DFT results

Within HSE06 ΔSCF, an added As atom (bonded to 1 O at 1.80 Å and 2 N at 1.81 to 2.04 Å; 0.4 Å into the amorphous Si3N4 from the interface) at a Si dangling bond (backed by two N and one O) with As in place of the Si (charge 0; 0.4 Å into the amorphous Si3N4 from the interface) in a stack of SiO2/Si3N4 (remark: atoms' shifts narrowly missed their lab check; one small model of the interface) is found to have a difference of the As 3d binding energy from that of gaseous AsH3 (the solid's counted from the valence band maximum of amorphous Si3N4, and the gas's from the vacuum level) of -6.50 eV.